First-principles data

FeCoNi₁₄ intermetallic (space group Amm2) / HSE06 hybrid DFT (remark: doubtful: it includes the strain energy of another functional's geometry) / formation energy: -0.1 eV atom⁻¹
TeO3 (space group R-3c), -2.4% uniaxial strain along [0001] / HSE06 hybrid DFT / ⟨ε⊥⟩: 1.086 %